Calculated properties

Formula  Symmetry  Method  Result
IrNiTe6  R-3  DFT (r2SCAN)  magnitude of e²qQ/h at the Ir site 43.6 MHz; maximum iridium nuclear quadrupole resonance (NQR) frequency 21.8 MHz
Ti3Se4  P63/m  r2SCAN with spin–orbit coupling  magnetocrystalline anisotropy K 0.0053 MJ/m³; E_MCA 0.0025 meV per magnetic atom
Ca3LaNi2  C2/m  r2SCAN+rVV10  principal EFG component V_zz at the La site -5.21 ×10²¹ V/m²; η_Q(La) 0.94; magnitude of e²qQ/h at the La site 26.0 MHz; maximum lanthanum nuclear quadrupole resonance (NQR) frequency 5.03 MHz
AlMnSc2C  P4/mmm  DFT (r2SCAN)  T_N 1110 K; θ_CW -528 K